lacunar spinel GaTa4Se8, cell and coordinates from the r²SCAN meta-GGA by r2SCAN with spin–orbit coupling + Boltzmann transport with a constant mean free path (remark: the same calculation in r2SCAN missed its lab check) -> ordinary R_H (295 K, B → 0) -16.3 ×10⁻¹⁰ m³/C